According to DFT-PBEsol, CuMoTi in P4/nmm (-0.75% biaxial strain in the (100) plane) has a phonon-limited resistivity at 300 K of 12.2 μΩ cm. According to DFT-PBEsol, SrNiAlGe2 in I4mm has a phonon-limited resistivity at 300 K of 16.0 μΩ cm. According to DFT (r2SCAN), GaAu<sub>2</sub>MgBa in I-4m2 has a phonon-limited resistivity at 300 K of 29.3 μΩ cm. At the DFT-PBEsol level, Rh<sub>2</sub>Ni in I4/mmm shows a phonon-limited resistivity at 300 K of 8.1 μΩ cm. According to DFT-PBEsol, V2WRh in P4/mmm has a phonon-limited resistivity at 300 K of 56.6 μΩ cm. At the DFT-PBEsol level, Rh<sub>2</sub>GeSb in Pmc2<sub>1</sub> shows a phonon-limited resistivity at 300 K of 22.8 μΩ cm. At the DFT (r2SCAN) level, Ti2ZnAl in I4/mmm shows a phonon-limited resistivity at 300 K of 24.4 μΩ cm. At the DFT-PBEsol level, TaWMo2N4 in Pmm2 shows a phonon-limited resistivity at 300 K of 30.2 μΩ cm.